- AgPb2US5 (silver lead uranium sulfide) (Cmc21): r²SCAN+rVV10 sizes of spin moments (with spin-orbit coupling, U) 1.09 μB
- LaZn3 intermetallic (Pmmn): r2SCAN interband ε2 (0.5 eV) 61, interband ε2 (0.75 eV) 45, interband ε2 (1 eV) 39, interband ε2 (1.25 eV) 33, interband ε2 (1.5 eV) 21, interband ε2 (2 eV) 19
- SrCeP2 (R-3m): r²SCAN+rVV10 mean electron mass 26.00 electron masses
- La6Sb2TeS3 (C2/m): r²SCAN+rVV10 calculated band gap 0.00 eV
- ZrAl2Si (zirconium aluminum silicide) (I-4m2): r2SCAN colour CIELAB (L*) 78, colour CIELAB (a*) 2, colour CIELAB (b*) -1, colour CIELAB (C*) 2
- Ta5WMn4 intermetallic (P4/mmm): r2SCAN plasma frequency 4.38 eV, rms Fermi velocity 4.62 ×10⁵ m/s, resistivity times mean free path 13.6 ×10⁻¹⁶ Ω m², lowest plasma frequency 3.59 eV, highest plasma frequency 4.73 eV, resistivity times mean free path along best axis 11.3 ×10⁻¹⁶ Ω m²
- SrNiPtGe2 (I-4m2): r2SCAN states at the Fermi level 0.59 per eV per atom
- RbNaPuCl6 (rubidium sodium plutonium chloride) (P-31c): r²SCAN+rVV10 shear modulus 4.3 GPa, Young's modulus 11.6 GPa, Poisson ratio 0.34, density 3.22 g/cm³, hydrostatic bulk modulus 10.6 GPa, universal anisotropy index 4.4
- C15 Ir2Sr: r2SCAN field gradient Vzz (Sr) 0.00 ×10²¹ V/m²
- C9H15N5O3 (P-1): r²SCAN+rVV10 bulk modulus 18 GPa
- C16H11ClN2OS2 (P-1): HSE06 calculated least direct gap 3.18 eV, calculated band gap with spin-orbit coupling 3.14 eV
- Sc4GeC2Bi (P-6m2): r2SCAN volume 17.7 Å³ per atom